BaLaSb2S6 (space group #14) | r2SCAN+rVV10 | density of states effective mass for electrons 1.6 m0 | N_C (300 K) 5.3e+19 cm^-3 | energy distance from the lowest conduction band to the next 0.00 eV | hole effective mass 2.0 m0 | m_h* (DOS) 2.4 m0 | effective valence band density of states (300 K) 9.5e+19 cm^-3
TbAgCr2O8 (space group #119) | DFT-r2SCAN | density of states effective mass for electrons 1.5 m0 | N_C (300 K) 4.8e+19 cm^-3 | energy distance from the lowest conduction band to the next 0.16 eV | hole effective mass 3.8 m0 | m_h* (DOS) 3.1 m0 | effective valence band density of states (300 K) 1.4e+20 cm^-3
C13H16Ru (space group #2) | r2SCAN+rVV10 | density of states effective mass for electrons 8.3 m0 | N_C (300 K) 6e+20 cm^-3 | energy distance from the lowest conduction band to the next 0.01 eV | hole effective mass 13 m0 | m_h* (DOS) 10 m0 | effective valence band density of states (300 K) 8e+20 cm^-3
K2PuSe3 (space group #12) | r2SCAN+rVV10 | density of states effective mass for electrons 7.5 m0 | N_C (300 K) 5.1e+20 cm^-3 | gap to the next-higher conduction band in the same spin channel 0.02 eV | hole effective mass 5.7 m0 | m_h* (DOS) 6.8 m0 | effective valence band density of states (300 K) 4.4e+20 cm^-3
La3BSe6 (space group #36) | r2SCAN+rVV10 | density of states effective mass for electrons 1.9 m0 | N_C (300 K) 6.3e+19 cm^-3 | energy distance from the lowest conduction band to the next 0.28 eV | hole effective mass 1.1 m0 | m_h* (DOS) 1.6 m0 | effective valence band density of states (300 K) 5.1e+19 cm^-3
Sr3CaPa2P6 (space group C2/m) | r2SCAN+rVV10 | density of states effective mass for electrons 0.88 m0 | N_C (300 K) 2.1e+19 cm^-3 | energy distance from the lowest conduction band to the next 0.22 eV | hole effective mass 2.1 m0 | m_h* (DOS) 4.0 m0 | effective valence band density of states (300 K) 2e+20 cm^-3
ScRuSbO6 (space group P42nm) | DFT-r2SCAN | density of states effective mass for electrons 7.1 m0 | N_C (300 K) 4.7e+20 cm^-3 | gap to the next-higher conduction band in the same spin channel 0.00 eV | hole effective mass 12 m0 | m_h* (DOS) 22 m0 | effective valence band density of states (300 K) 2.7e+21 cm^-3
C6H7O3F (space group #1) | r2SCAN+rVV10 | density of states effective mass for electrons 3.2 m0 | N_C (300 K) 1.5e+20 cm^-3 | energy distance from the lowest conduction band to the next 0.98 eV | hole effective mass 10 m0 | m_h* (DOS) 12 m0 | effective valence band density of states (300 K) 1.1e+21 cm^-3
Gd3Lu5O12 (space group #1) | DFT-r2SCAN | density of states effective mass for electrons 0.41 m0 | N_C (300 K) 6.6e+18 cm^-3 | gap to the next-higher conduction band in the same spin channel 0.65 eV | energy of the opposite-spin conduction band minimum above the CBM 0.02 eV | hole effective mass 4.9 m0 | m_h* (DOS) 3.4 m0
CsAcSnS3 (space group #11) | r2SCAN+rVV10 | density of states effective mass for electrons 1.5 m0 | N_C (300 K) 4.6e+19 cm^-3 | energy distance from the lowest conduction band to the next 1.01 eV | hole effective mass 1.1 m0 | m_h* (DOS) 4.9 m0 | effective valence band density of states (300 K) 2.7e+20 cm^-3
Ba3MnTi2O9 (space group #164) | r2SCAN+U | density of states effective mass for electrons 2.4 m0 | N_C (300 K) 9.5e+19 cm^-3 | gap to the next-higher conduction band in the same spin channel 0.00 eV | hole effective mass 2.1 m0 | m_h* (DOS) 6.3 m0 | effective valence band density of states (300 K) 3.9e+20 cm^-3
Mn2TeO6 (space group #136) | r2SCAN+U | density of states effective mass for electrons 14 m0 | N_C (300 K) 1.3e+21 cm^-3 | gap to the next-higher conduction band in the same spin channel 0.00 eV | hole effective mass 4.5 m0 | m_h* (DOS) 12 m0 | effective valence band density of states (300 K) 1.1e+21 cm^-3